Calculated properties

La2NbPt3Si4 (P-4m2) / r2SCAN meta-GGA / resistivity times mean free path along worst axis 180 ×10⁻¹⁶ Ω m²
RhIrPt2 (Pmm2) / r2SCAN meta-GGA / resistivity times mean free path along worst axis 6.41 ×10⁻¹⁶ Ω m²
monoclinic Ca3PdZn3 (C2/m) / r2SCAN meta-GGA / resistivity times mean free path along worst axis 34.6 ×10⁻¹⁶ Ω m²
monoclinic NiPtP (P21/m) / r2SCAN meta-GGA / resistivity times mean free path along worst axis 14.1 ×10⁻¹⁶ Ω m²
trigonal Ba2YSe3 (P-3m1) / r2SCAN+rVV10 / resistivity times mean free path along worst axis 111 ×10⁻¹⁶ Ω m²
monoclinic Hf2ZrTi3N6 (C2/m) / r2SCAN meta-GGA / resistivity times mean free path along worst axis 8.65 ×10⁻¹⁶ Ω m²
hcp copper (P63/mmc) / r2SCAN meta-GGA / resistivity times mean free path along worst axis 6.67 ×10⁻¹⁶ Ω m²
orthorhombic CaLaSn4 (Cmcm) / r2SCAN meta-GGA / resistivity times mean free path along worst axis 36.9 ×10⁻¹⁶ Ω m²
tetragonal Y5AlSn2 (I4/mcm) / r2SCAN meta-GGA / resistivity times mean free path along worst axis 43.9 ×10⁻¹⁶ Ω m² / spin polarisation of current -2 %
monoclinic WMnB (C2/m) / r2SCAN meta-GGA / resistivity times mean free path along worst axis 32.7 ×10⁻¹⁶ Ω m²
orthorhombic YAg5Zn2 (Immm) / r2SCAN meta-GGA / resistivity times mean free path along worst axis 15.1 ×10⁻¹⁶ Ω m²
SrCo3Ge2 (P63/mmc) / r2SCAN meta-GGA / resistivity times mean free path along worst axis 108 ×10⁻¹⁶ Ω m²